Calculated properties

ordered LaSb0.25As0.75 (Pm-3m, No. 221) by rev-vdW-DF2 (remark: doubtful: it includes the strain energy of another functional's geometry) → mixing energy relative to LaSb and LaAs in the Fm-3m structure 39.61 meV atom⁻¹